Within HSE06, the (100) face of hafnium dioxide (HfO2) in No. 31 (6.8-Å-thick slab) is found to have an average nearest-neighbor distance of 1.977 Å, a slab thickness d between the centres of the outermost atoms of 5.444 Å and a minimum nearest-neighbour distance of 1.939 Å.